First-principles data

## Zn₂AsBr in No. 3, under biaxial strain of +0.8% in the (001) plane
PBE+D3(BJ) results
mean atomic volume: 23 Å^3/atom